{"formula": "bare CoSi2(111), ending in a Si-Co-Si trilayer", "case": "reaction MoCl5 → MoCl4* + Cl* at a full inhibitor layer of aniline (bound by aniline → C6H6N* + H*; 3.6 per nm²), less one molecule per cell,, 1.10 nm² cell", "xc": "optB88-vdW//r²SCAN+rVV10", "remark": "not checked against measurements", "reaction energy with the products still adsorbed, referenced to the separated reactants [eV]": -2.75}